DFT results

[r²SCAN + T-matrix and Boltzmann transport] GaSb, interstitial H (H_i), charge state -1, free-carrier scattering neglected, defect concentration 1 × 10²⁰ cm⁻³ (remark: this method missed its lab check on dopants that give free carriers; the defect's scattering is probably a little low): kL (T = 200 K) = 24.3 W/mK, kL (T = 400 K) = 14.5 W/mK, kL (T = 600 K) = 10.3 W/mK
[PBEsol (partly with r²SCAN force constants) + T-matrix and Boltzmann transport] rutile SnO2 (P42/mnm), interstitial Fe, charge +2, 4 unpaired electrons, no free-carrier scattering, 1e20 defects/cm³, averaged over directions (remark: the same calculation in r2SCAN missed its lab check on dopants that give free carriers; the defect's scattering is probably a little low; leaves out scattering by the defect's spin or reorientation): kL (T = 200 K) = 35.5 W/mK, kL (T = 400 K) = 19.4 W/mK, kL (T = 600 K) = 13.4 W/mK
[PBEsol (partly with r²SCAN force constants) + T-matrix and Boltzmann transport] 4H-SiC (P63mc), Ta on C's site, 4H polytype, quasi-cubic (k) C site, charge +2, 1 unpaired electron, Ta relaxed off the site, no free-carrier scattering, 1e20 defects/cm³, averaged over directions (remark: the same calculation in r2SCAN missed its lab check on dopants that give free carriers; the defect's scattering is probably a little low; leaves out scattering by the defect's spin or reorientation; from a small supercell, whose images affect the defect strongly): kL (T = 200 K) = 117 W/mK, kL (T = 400 K) = 70.6 W/mK, kL (T = 600 K) = 54.8 W/mK
[r²SCAN + T-matrix and Boltzmann transport] InAs, Mo at the In position (Mo_In), charge state +1, 2 unpaired electrons, free-carrier scattering neglected, defect concentration 1 × 10²⁰ cm⁻³ (remark: this method missed its lab check on dopants that give free carriers; the defect's scattering is probably a little low; leaves out scattering by the defect's spin or reorientation; the host's gap nearly or wholly closes in this functional): kL (T = 200 K) = 27.5 W/mK, kL (T = 400 K) = 13.8 W/mK, kL (T = 600 K) = 8.76 W/mK
[PBEsol (partly with r²SCAN force constants) + T-matrix and Boltzmann transport] ZnInGaO4 (R3m), Ir on In's site, ordered model, neutral, 1e20 defects/cm³, averaged over directions (remark: the same calculation in r2SCAN missed its lab check; the real, disordered material conducts heat much less well): kL (T = 200 K) = 36.3 W/mK, kL (T = 400 K) = 15.2 W/mK, kL (T = 600 K) = 9.69 W/mK
[HSE06 (partly with r²SCAN force constants) + T-matrix and Boltzmann transport] wurtzite AlN (P63mc), Ti on Al's site, neutral, 1 unpaired electron, 1e20 defects/cm³, averaged over directions (remark: the same calculation in r2SCAN missed its lab check; leaves out scattering by the defect's spin or reorientation): kL (T = 200 K) = 239 W/mK
[HSE06 (partly with r²SCAN force constants) + T-matrix and Boltzmann transport] alpha-Al2O3, Zr at the Al position (Zr_Al), neutral defect, S = 1/2, concentration 1 × 10²⁰ cm⁻³, directionally averaged (remark: the same calculation in r2SCAN missed its lab check; leaves out scattering by the defect's spin or reorientation): kL (T = 200 K) = 41.3 W/mK, kL (T = 400 K) = 19.9 W/mK, kL (T = 600 K) = 13.8 W/mK
[PBEsol (partly with r²SCAN force constants) + T-matrix and Boltzmann transport] bixbyite In2O3 (Ia-3), Ca at the In position (Ca_In), C2 site of the In sublattice, net charge +1, 1x10^20 defects per cm^3, ignoring scattering by free electrons and holes (remark: the same calculation in r2SCAN missed its lab check on dopants that give free carriers; the defect's scattering is probably a little low): kL (T = 200 K) = 16.5 W/mK, kL (T = 400 K) = 8.08 W/mK, kL (T = 600 K) = 5.59 W/mK
[HSE06 (partly with r²SCAN force constants) + T-matrix and Boltzmann transport] monoclinic Ga2O3, interstitial C (C_i), charge state +4, free-carrier scattering neglected, defect concentration 1 × 10²⁰ cm⁻³, directionally averaged (remark: the same calculation in r2SCAN missed its lab check on dopants that give free carriers; the defect's scattering is probably a little low; rough, as a distortion around the defect is nearly unstable): kL (T = 200 K) = 11.2 W/mK, kL (T = 400 K) = 7.12 W/mK, kL (T = 600 K) = 5.36 W/mK